At the r2SCAN+rVV10 level, the etch step CH2F2(g) → CH2F (on 1 Hf and 1 O) + F (on 2 Hf), with the surface's Hf-O parted (CH2F2 breaking its C-F bond) on m-HfO2(001), clean surface (1.06 nm² supercell) (remark: the surface is metastable, as it has a lower form) shows a Bader charge of the reacting Hf atom at the transition state of 2.72 e, a Bader charge of the reacting O atom at the transition state of -1.28 e, a Bader charge of the reacting C atom at the transition state of 0.83 e and a Bader charge of the reacting F atom at the transition state of -0.74 e.